Computed values

monoclinic UB in C2/m, no. 12
functional: r²SCAN
G: 165.8 GPa

cubic Zr4Re7Si6 in Im-3m, no. 229, spin-unpolarized
functional: r²SCAN
G: 81 GPa
modulus of elasticity in tension: 218 GPa

tetragonal CaPb in P4/mmm, no. 123
functional: r²SCAN
G: 22 GPa
modulus of elasticity in tension: 56 GPa

tetragonal Au4Zn in I4/m, no. 87
functional: PBE
G: 10 GPa
modulus of elasticity in tension: 28 GPa

orthorhombic W2IrB2 in Immm, no. 71
functional: r²SCAN
G: 176 GPa
modulus of elasticity in tension: 454 GPa

tetragonal Ti2BeAl4Si in P4/mmm, no. 123
functional: r²SCAN
G: 88 GPa
modulus of elasticity in tension: 213 GPa

hexagonal ScCd3 in P6_3/mmc, no. 194
functional: r²SCAN
G: 28 GPa
modulus of elasticity in tension: 75 GPa

monoclinic Os3As4Te2 in P2_1/c, no. 14
functional: r²SCAN
G: 111 GPa
modulus of elasticity in tension: 270 GPa

tetragonal Lu4Zr4O3 in I4/mmm, no. 139, spin-unpolarized
functional: r²SCAN
G: 49 GPa
modulus of elasticity in tension: 128 GPa

monoclinic AgAuTe in Pc, no. 7
functional: r2SCAN+rVV10
G: 12.6 GPa
modulus of elasticity in tension: 33.7 GPa

Sc2O2S in P63/mmc
functional: PBE
G: 67.3 GPa
modulus of elasticity in tension: 174 GPa

Cr2B in I4/mcm
functional: PBE
G: 187 GPa
modulus of elasticity in tension: 463 GPa